Calculated properties

Formula, Space group, Theory, Remark, Result
hexagonal Pb₃Si₃N₈, P6̄, GAM, -, arithmetic mean of the Voigt and Reuss shear moduli 51.94 GPa; Young's modulus E in the Hill approximation 131.6 GPa; c11 154.3 GPa; c12 75.83 GPa; c13 31.03 GPa; c33 268.2 GPa
cubic lead zirconate, -, DFT-PBEsol, doubtful, hole eff. mass (directional harmonic avg.) 0.454 mₑ
tetragonal titanium monosilicide, P4/mmm, DFT-PBEsol, -, volume 14.1 Å^3/atom
tetragonal HfMo₈, I4/mmm, PET-OMat-S (machine-learned potential), -, min. optical phonon freq. at Γ (imag. as negative) 116.1 cm-1